With PBEsol + Boltzmann transport, we obtain for Li2AuIn (space group F-43m) (remark: the same calculation in r2SCAN missed its lab check) an electron mean free path at 295 K, as ρλ over the phonon-limited resistivity of 11.1 nm and a current-weighted electron mean free path at 295 K of 11.6 nm.
Calculations on A15 trimolybdenum silicide with r2SCAN + spin-orbit coupling + Boltzmann transport (remark: the same calculation in r2SCAN missed its lab check) yield an electron mean free path at 295 K, as ρλ over the phonon-limited resistivity of 7.33 nm and a current-weighted electron mean free path at 295 K of 7.64 nm.
Calculations on fluorite-type CoSi2 (space group Fm-3m) with RPBE + Boltzmann transport (remark: the same calculation in r2SCAN missed its lab check) yield an electron mean free path at 295 K, as ρλ over the phonon-limited resistivity of 9.04 nm and a current-weighted electron mean free path at 295 K of 9.61 nm.
With r2SCAN + Boltzmann transport, we obtain for TiRe (space group No. 221) (remark: this method missed its lab check) an electron mean free path at 295 K, as ρλ over the phonon-limited resistivity of 9.56 nm and a current-weighted electron mean free path at 295 K of 10.7 nm.
Calculations on Cu3Al (space group Pmmn) (with the a axis shorter than b) with r2SCAN + Boltzmann transport (remark: this method missed its lab check) yield an electron mean free path at 295 K, as ρλ over the phonon-limited resistivity (along a) of 19.6 nm, an electron mean free path at 295 K, as ρλ over the phonon-limited resistivity (along b) of 16.5 nm, an electron mean free path at 295 K, as ρλ over the phonon-limited resistivity (along c) of 15.4 nm, a current-weighted electron mean free path at 295 K (along a) of 21.1 nm, a current-weighted electron mean free path at 295 K (along b) of 19.1 nm and a current-weighted electron mean free path at 295 K (along c) of 17.7 nm.
With RPBE + Boltzmann transport, we obtain for NiAs-type rhodium monotelluride (remark: the same calculation in r2SCAN missed its lab check) an electron mean free path at 295 K, as ρλ over the phonon-limited resistivity (along a) of 4.33 nm, an electron mean free path at 295 K, as ρλ over the phonon-limited resistivity (along c) of 3.35 nm, a current-weighted electron mean free path at 295 K (along a) of 4.41 nm and a current-weighted electron mean free path at 295 K (along c) of 3.94 nm.
Calculations on Pt2Al3 (space group No. 164) with PBEsol + Boltzmann transport (remark: the same calculation in r2SCAN missed its lab check) yield an electron mean free path at 295 K, as ρλ over the phonon-limited resistivity (along a) of 27.7 nm, an electron mean free path at 295 K, as ρλ over the phonon-limited resistivity (along c) of 30.1 nm, a current-weighted electron mean free path at 295 K (along a) of 29.4 nm and a current-weighted electron mean free path at 295 K (along c) of 31.9 nm.
With RPBE + Boltzmann transport, we obtain for L12 VRh3 (remark: the same calculation in r2SCAN missed its lab check) an electron mean free path at 295 K, as ρλ over the phonon-limited resistivity of 7.78 nm and a current-weighted electron mean free path at 295 K of 9.04 nm.
Calculations on MgAg2In (space group No. 225) with r2SCAN + spin-orbit coupling + Boltzmann transport (remark: the same calculation in r2SCAN missed its lab check; the lattice has imaginary phonons at 295 K in one or more functionals) yield an electron mean free path at 295 K, as ρλ over the phonon-limited resistivity of 19.4 nm and a current-weighted electron mean free path at 295 K of 21.8 nm.
Calculations on B2 RuGa with r2SCAN + spin-orbit coupling + Boltzmann transport (remark: the same calculation in r2SCAN missed its lab check) yield an electron mean free path at 295 K, as ρλ over the phonon-limited resistivity of 5.58 nm and a current-weighted electron mean free path at 295 K of 6.03 nm.
Calculations on Sc3MgRu2 (space group No. 123) with RPBE + Boltzmann transport (remark: the same calculation in r2SCAN missed its lab check) yield an electron mean free path at 295 K, as ρλ over the phonon-limited resistivity (along a) of 9.46 nm, an electron mean free path at 295 K, as ρλ over the phonon-limited resistivity (along c) of 10.3 nm, a current-weighted electron mean free path at 295 K (along a) of 10.6 nm and a current-weighted electron mean free path at 295 K (along c) of 11.3 nm.
With PBEsol + Boltzmann transport, we obtain for gamma-TiCu (space group No. 129) (remark: the same calculation in r2SCAN missed its lab check) an electron mean free path at 295 K, as ρλ over the phonon-limited resistivity (along a) of 6.33 nm, an electron mean free path at 295 K, as ρλ over the phonon-limited resistivity (along c) of 7.03 nm, a current-weighted electron mean free path at 295 K (along a) of 6.65 nm and a current-weighted electron mean free path at 295 K (along c) of 7.12 nm.
With PBEsol + Boltzmann transport, we obtain for L12 ZrRh3 (remark: the same calculation in r2SCAN missed its lab check) an electron mean free path at 295 K, as ρλ over the phonon-limited resistivity of 6.26 nm and a current-weighted electron mean free path at 295 K of 7.58 nm.
With PBEsol + Boltzmann transport, we obtain for ScNi (space group No. 221) (remark: the same calculation in r2SCAN missed its lab check) an electron mean free path at 295 K, as ρλ over the phonon-limited resistivity of 8.70 nm and a current-weighted electron mean free path at 295 K of 8.95 nm.
Calculations on beta-zirconium monosilicide with PBEsol + Boltzmann transport (remark: the same calculation in r2SCAN missed its lab check) yield an electron mean free path at 295 K, as ρλ over the phonon-limited resistivity (along a) of 19.6 nm, an electron mean free path at 295 K, as ρλ over the phonon-limited resistivity (along b) of 18.0 nm, an electron mean free path at 295 K, as ρλ over the phonon-limited resistivity (along c) of 20.4 nm, a current-weighted electron mean free path at 295 K (along a) of 21.8 nm, a current-weighted electron mean free path at 295 K (along b) of 19.2 nm and a current-weighted electron mean free path at 295 K (along c) of 22.0 nm.
Calculations on CaNiN (space group P42/mmc) with RPBE + Boltzmann transport (remark: the same calculation in r2SCAN missed its lab check) yield an electron mean free path at 295 K, as ρλ over the phonon-limited resistivity (along a) of 32.8 nm, an electron mean free path at 295 K, as ρλ over the phonon-limited resistivity (along c) of 29.3 nm, a current-weighted electron mean free path at 295 K (along a) of 33.9 nm and a current-weighted electron mean free path at 295 K (along c) of 31.9 nm.